Calculated properties

| Crystal | Symmetry | Theory | Remark | Heat of formation [eV per atom] |
|---|---|---|---|---|
| BaMn2C2 | I4/mmm | LDA | doubtful: it includes the strain energy of another functional's geometry | -0.16 |